DFT results

amorphous As27Ge18Si13S37.4Se4.6
functional: HSE06 hybrid DFT
remark: a learned potential made the glass
calculated electronic band gap ignoring tail states: 2.35 eV

melt-quenched amorphous As-Te-Se-Ge (37.1 at.% Te, 12.4 at.% Se and 11.5 at.% Ge, balance As)
functional: HSE06 hybrid DFT
remark: a learned potential made the glass
calculated electronic band gap ignoring tail states: 1.53 eV

melt-quenched amorphous Te-As-Se-Sb (27 at.% As, 12.1 at.% Se and 6 at.% Sb, balance Te)
functional: HSE06 hybrid DFT
remark: a learned potential made the glass
calculated electronic band gap ignoring tail states: 1.37 eV

melt-quenched amorphous Te-As (31 at.% As, balance Te)
functional: HSE06 hybrid DFT
remark: a learned potential made the glass
calculated electronic band gap ignoring tail states: 1.27 eV

melt-quenched amorphous Te-Ge-As (18 at.% Ge and 13 at.% As, balance Te)
functional: HSE06 hybrid DFT
remark: a learned potential made the glass
calculated electronic band gap ignoring tail states: 1.32 eV

melt-quenched amorphous Te-As-Sb-Se-Si (24 at.% As, 12 at.% Sb, 11.3 at.% Se and 10 at.% Si, balance Te)
functional: HSE06 hybrid DFT
remark: a learned potential made the glass
calculated electronic band gap ignoring tail states: 1.63 eV

amorphous As27Sb18Si11Se44
functional: HSE06 hybrid DFT
remark: a learned potential made the glass
calculated electronic band gap ignoring tail states: 2.02 eV

melt-quenched amorphous Se-As-Sb (35 at.% As and 25 at.% Sb, balance Se)
functional: HSE06 hybrid DFT
remark: a learned potential made the glass
calculated electronic band gap ignoring tail states: 1.73 eV

melt-quenched amorphous S-As-Sb (33 at.% As and 21 at.% Sb, balance S)
functional: HSE06 hybrid DFT
remark: a learned potential made the glass
calculated electronic band gap ignoring tail states: 2.17 eV

melt-quenched amorphous Se-Ge-Sb-Si (40 at.% Ge, 10 at.% Sb and 7 at.% Si, balance Se)
functional: HSE06 hybrid DFT
remark: a learned potential made the glass
calculated electronic band gap ignoring tail states: 1.69 eV

melt-quenched amorphous Se-Sb-Ge (15 at.% Sb and 12 at.% Ge, balance Se)
functional: r2SCAN+D3
remark: a learned potential made the glass
calculated electronic band gap ignoring tail states: 1.51 eV

melt-quenched amorphous As-Te-Ge-Se (32.8 at.% Te, 18 at.% Ge and 7.2 at.% Se, balance As)
functional: HSE06 hybrid DFT
remark: a learned potential made the glass
calculated electronic band gap ignoring tail states: 1.49 eV

melt-quenched amorphous Te-Ge-Sb (27 at.% Ge and 25 at.% Sb, balance Te)
functional: HSE06 hybrid DFT
remark: a learned potential made the glass
calculated electronic band gap ignoring tail states: 1.16 eV

amorphous Si20Ge5Te41.2Se33.8
functional: HSE06 hybrid DFT
remark: a learned potential made the glass
calculated electronic band gap ignoring tail states: 1.97 eV

melt-quenched amorphous Te-As-Sb-Si (31 at.% As, 17 at.% Sb and 9 at.% Si, balance Te)
functional: HSE06 hybrid DFT
remark: a learned potential made the glass
calculated electronic band gap ignoring tail states: 1.45 eV

melt-quenched amorphous Se-Ge-S (24 at.% Ge and 19.8 at.% S, balance Se)
functional: HSE06 hybrid DFT
remark: a learned potential made the glass
calculated electronic band gap ignoring tail states: 2.50 eV

melt-quenched amorphous As-Se-Te (43.7 at.% Se and 12.3 at.% Te, balance As)
functional: HSE06 hybrid DFT
remark: a learned potential made the glass
calculated electronic band gap ignoring tail states: 1.88 eV

melt-quenched amorphous Se-S-Si-As (34.5 at.% S, 18 at.% Si and 7 at.% As, balance Se)
functional: HSE06 hybrid DFT
remark: a learned potential made the glass
calculated electronic band gap ignoring tail states: 2.86 eV

melt-quenched amorphous Se-As-Si (34 at.% As and 11.5 at.% Si, balance Se)
functional: HSE06 hybrid DFT
remark: a learned potential made the glass
calculated electronic band gap ignoring tail states: 2.42 eV

melt-quenched amorphous Te-As-Se-Ge (27 at.% As, 11.7 at.% Se and 8 at.% Ge, balance Te)
functional: r2SCAN+D3
remark: a learned potential made the glass
calculated electronic band gap ignoring tail states: 1.06 eV

melt-quenched amorphous Se-Si (18 at.% Si, balance Se)
functional: HSE06 hybrid DFT
remark: a learned potential made the glass
calculated electronic band gap ignoring tail states: 2.54 eV

melt-quenched amorphous Te-S-Ga-Ge (22.7 at.% S, 11 at.% Ga and 8 at.% Ge, balance Te)
functional: HSE06 hybrid DFT
remark: a learned potential made the glass
calculated electronic band gap ignoring tail states: 1.46 eV

amorphous Ge31Si20Se32.8Te16.2
functional: r2SCAN+D3
remark: a learned potential made the glass
calculated electronic band gap ignoring tail states: 1.36 eV

melt-quenched amorphous Ge-Te-Sb-Se-Si (30.8 at.% Te, 14 at.% Sb, 9.2 at.% Se and 6 at.% Si, balance Ge)
functional: HSE06 hybrid DFT
remark: a learned potential made the glass
calculated electronic band gap ignoring tail states: 1.31 eV

amorphous Ge36Si16Se48
functional: HSE06 hybrid DFT
remark: a learned potential made the glass
calculated electronic band gap ignoring tail states: 2.01 eV

melt-quenched amorphous S-As-Ge (27 at.% As and 14 at.% Ge, balance S)
functional: HSE06 hybrid DFT
remark: a learned potential made the glass
calculated electronic band gap ignoring tail states: 2.65 eV

melt-quenched amorphous Te-As-Ge (27 at.% As and 8 at.% Ge, balance Te)
functional: HSE06 hybrid DFT
remark: a learned potential made the glass
calculated electronic band gap ignoring tail states: 1.33 eV

amorphous As41Sb18Te27.5Se13.5
functional: r2SCAN+D3
remark: a learned potential made the glass
calculated electronic band gap ignoring tail states: 1.09 eV

melt-quenched amorphous Te-As-Ga (24 at.% As and 11.5 at.% Ga, balance Te)
functional: HSE06 hybrid DFT
remark: a learned potential made the glass
calculated electronic band gap ignoring tail states: 1.43 eV

melt-quenched amorphous Te-S-As-Ga (25.2 at.% S, 24 at.% As and 11.5 at.% Ga, balance Te)
functional: r2SCAN+D3
remark: a learned potential made the glass
calculated electronic band gap ignoring tail states: 1.11 eV

melt-quenched amorphous Se-As-Te-Ga (15 at.% As, 10.3 at.% Te and 6 at.% Ga, balance Se)
functional: HSE06 hybrid DFT
remark: a learned potential made the glass
calculated electronic band gap ignoring tail states: 1.87 eV

amorphous Si20Se40Te40
functional: r2SCAN+D3
remark: a learned potential made the glass
calculated electronic band gap ignoring tail states: 1.44 eV